DFT results

We ran HSE on Ni on Y's site in cubic Y2O3 (Ia-3) (charge 0, spin 1/2, on the Y site with 6 O at a mean 2.28 Å, about Ci symmetry, nucleus: Y with 6 O at 2.24 to 2.34 Å, 3.4 Å from the atom with the most spin, mean of 2 alike) (remark: hardly checked against measurements for such a metal; the isotropic part lacks core polarization) and found that its isotropic hyperfine constant a of yttrium-89 is -1.03 MHz and its ⁸⁹Y dipolar hyperfine coupling constant T (A∥ = A_iso + 2T) is 0.18 MHz.

We ran PBEsol on HSE06 geometries on Y on Al's site next to a vacancy of O in α-Al2O3 (R-3c) (charge -1, spin 1/2, about C1 symmetry, nucleus: Y with 7 O at 2.12 to 2.99 Å, part of the defect and with the most spin) (remark: hardly checked against measurements for such a metal; the orbital term is left out, and may be large; the isotropic part lacks core polarization) and found that its isotropic hyperfine constant a of yttrium-89 is -4.45 MHz and its ⁸⁹Y dipolar hyperfine coupling constant T (A∥ = A_iso + 2T) is -8.58 MHz.

When Y_{Hf}–F_{O} in monoclinic HfO2 (charge -1, spin 1/2, on the O site with 3 Hf at a mean 2.08 Å, about C1 symmetry, nucleus: Y with 6 O at 2.15 to 2.33 Å and 1 F at 2.24 Å, part of the defect, 4.22 Å from the atom with the most spin) is calculated with HSE (remark: hardly checked against measurements for such a metal; the isotropic part lacks core polarization), the isotropic hyperfine constant a of yttrium-89 is 0.05 MHz and the ⁸⁹Y dipolar hyperfine coupling constant T (A∥ = A_iso + 2T) is 0.02 MHz.

When Y_{Zr}–F_{O} in monoclinic ZrO2 (P21/c, monoclinic) (charge -1, spin 1/2, on the O site with 3 Zr at a mean 2.09 Å, about C1 symmetry, nucleus: Y with 6 O at 2.16 to 2.34 Å and 1 F at 2.24 Å, part of the defect, 4.24 Å from the atom with the most spin) is calculated with DD-PBE0 on HSE06 geometries (remark: hardly checked against measurements for such a metal; the isotropic part lacks core polarization), the isotropic hyperfine constant a of yttrium-89 is 0.05 MHz and the ⁸⁹Y dipolar hyperfine coupling constant T (A∥ = A_iso + 2T) is 0.02 MHz.